Calculated properties

With DFT-PBE, we obtain for BiNiO3 in P4mm a lattice parameter along the a axis of 3.774 Å, a unit cell dimension c of 4.140 Å, a ρ_calc of 8.890 g/cc and an average nearest-neighbor distance of 2.010 Å.
Calculations on LaAgPbSb in P4/nmm (+1.5% biaxial strain in the (110) plane) with DFT-PBE yield a lattice parameter along the a axis of 4.675 Å, a unit cell dimension c of 10.28 Å, a ρ_calc of 8.516 g/cc, an average nearest-neighbor distance of 3.131 Å, a shortest Ag nearest-neighbour distance of 2.945 Å and a first-shell Ag bond distance (max.) of 3.533 Å.
Calculations on Ti3Se2O4 in C2 (+1.5% biaxial strain in the (001) plane) with DFT-PBE yield a lattice parameter along the a axis of 6.004 Å, a unit-cell edge length b of 11.57 Å, a unit cell dimension c of 6.663 Å, a ρ_calc of 2.630 g/cc, an average nearest-neighbor distance of 1.947 Å and a shortest Se nearest-neighbour distance of 2.411 Å.
Calculations on EuCu4Ga8 in Fmmm with PBE+U yield a lattice parameter along the a axis of 5.254 Å, a unit-cell edge length b of 12.68 Å and a unit cell dimension c of 12.79 Å.
Calculations on orthorhombic MgZnO2 in Pmc2_1 (uniaxial [100] strain of +2%) with DFT (r2SCAN) yield a lattice parameter along the a axis of 3.330 Å, a unit-cell edge length b of 5.568 Å, a unit cell dimension c of 5.117 Å, a ρ_calc of 4.260 g/cc, an average nearest-neighbor distance of 1.970 Å and a shortest Mg nearest-neighbour distance of 1.966 Å.
Experiment gives unstrained LuPtSn (Fe2P type, P-62m) a = 7.382, c = 3.902 Å. Calculations on LuPtSn in P-62m (+2% biaxial strain in the (0001) plane) with DFT (r2SCAN) yield a lattice parameter along the a axis of 7.554 Å, a unit cell dimension c of 3.829 Å, a ρ_calc of 12.87 g/cc, an average nearest-neighbor distance of 2.856 Å, a shortest Lu nearest-neighbour distance of 2.999 Å and a first-shell Lu bond distance (max.) of 3.278 Å.
With DFT-PBEsol, we obtain for monoclinic K3TaNb2O9 in Cm ((100) in-plane biaxial strain of -2%) a lattice parameter along the a axis of 5.754 Å, a unit-cell edge length b of 5.544 Å, a unit cell dimension c of 11.72 Å, a ρ_calc of 5.580 g/cc, an average nearest-neighbor distance of 2.086 Å and a shortest O nearest-neighbour distance of 1.884 Å.
With PBE+U, we obtain for monoclinic V3Mn9O16 in C2 a lattice parameter along the a axis of 8.695 Å, a unit-cell edge length b of 8.622 Å, a unit cell dimension c of 8.918 Å and a conventional unit-cell parameter β of 90.10 degrees.
Calculations on TlInSeTe in Ima2 (-1% biaxial strain in the (010) plane) with DFT-PBEsol yield a lattice parameter along the a axis of 6.866 Å, a unit-cell edge length b of 8.286 Å, a unit cell dimension c of 8.122 Å, a ρ_calc of 7.558 g/cc, an average nearest-neighbor distance of 2.871 Å and a shortest Tl nearest-neighbour distance of 3.433 Å.
Calculations on In3Ga2AlP6 in P3m1 (-1.2% biaxial strain in the (0001) plane) with DFT-PBEsol yield a lattice parameter along the a axis of 3.956 Å, a unit cell dimension c of 19.80 Å, a ρ_calc of 4.313 g/cc, an average nearest-neighbor distance of 2.403 Å, a shortest Ga nearest-neighbour distance of 2.343 Å and a first-shell Ga bond distance (max.) of 2.402 Å.
With DFT-PBEsol, we obtain for tetragonal Ba3ZrTi2O9 in P4mm (pressure: 20 GPa) a lattice parameter along the a axis of 3.933 Å, a unit cell dimension c of 11.71 Å, a ρ_calc of 6.811 g/cc, an average nearest-neighbor distance of 2.094 Å, a shortest O nearest-neighbour distance of 1.883 Å and a first-shell O bond distance (max.) of 2.062 Å.
With DFT-PBE, we obtain for rhombohedral InBP2 in R3m ((0001) in-plane biaxial strain of +1%) a lattice parameter along the a axis of 3.720 Å, a unit cell dimension c of 18.83 Å, a ρ_calc of 4.142 g/cc, an average nearest-neighbor distance of 2.143 Å, a shortest In nearest-neighbour distance of 2.455 Å and a first-shell In bond distance (max.) of 2.542 Å.
With PBE+U, we obtain for monoclinic Mg3Mn9O16 in C2 a lattice parameter along the a axis of 8.260 Å, a unit-cell edge length b of 8.189 Å, a unit cell dimension c of 9.477 Å and a conventional unit-cell parameter β of 90.10 degrees.
Calculations on trigonal ScInAl2As4 in P3m1 ((0001) in-plane biaxial strain of +1.5%) with DFT (LDA) yield a lattice parameter along the a axis of 4.164 Å, a unit cell dimension c of 26.95 Å, a ρ_calc of 4.215 g/cc, an average nearest-neighbor distance of 2.509 Å, a shortest As nearest-neighbour distance of 2.437 Å and a first-shell As bond distance (max.) of 2.629 Å.
With DFT (r2SCAN), we obtain for orthorhombic TaVO5 in Pmm2 a lattice parameter along the a axis of 3.719 Å, a unit-cell edge length b of 12.41 Å, a unit cell dimension c of 3.931 Å, a ρ_calc of 5.708 g/cc, an average nearest-neighbor distance of 1.799 Å and a shortest O nearest-neighbour distance of 1.600 Å.
With DFT-PBEsol, we obtain for tetragonal YBiSbO4Br in I4/mmm a lattice parameter along the a axis of 5.401 Å, a unit cell dimension c of 17.95 Å, a ρ_calc of 7.148 g/cc, an average nearest-neighbor distance of 2.320 Å, a shortest Y nearest-neighbour distance of 2.354 Å and a first-shell Y bond distance (max.) of 2.354 Å.